DFT results

| crystal | symmetry | case | theory | volume [Å³/atom] |
|---|---|---|---|---|
| C2N3Nb2Ti3 | Imm2, orthorhombic | -0.75% biaxial strain in the (001) plane | DFT-PBEsol | 9.9 |
| BaCaSi4 | P2/m | - | PET-OMAD-S (machine-learned potential) | 22.8 |
| BaBe3O4 | P-62c, hexagonal | - | DFT-PBE | 11.0 |
| TiSn2S2Se4 | P3m1 | -2% uniaxial strain along [11-20] | PBE+D3(BJ) | 22.8 |
| MgZnO2 | P3m1 | +2% uniaxial strain along [0001] | DFT-PBE | 12.5 |
| Mo4SeTe7 | P3m1 | - | DFT (LDA) | 24.1 |
| AsGaIn2Sb2 | P3m1, trigonal | - | DFT (LDA) | 29.9 |
| AsGa2N | P-4m2, tetragonal | - | DFT (r2SCAN) | 16.5 |